Calculated properties

## Mg6IrBi2 (space group P-62m)
r2SCAN results
ħω_p (intraband, unscreened): 4.33 eV
lowest of the three principal unscreened plasma energies: 4.02 eV
lowest plasmon excitation energy: 13.93 eV
solar absorptance at zero transmittance: 46 %
daylight transmission at 10 nm thickness: 27 %
bandwidth of hyperbolic dispersion: 0.00 eV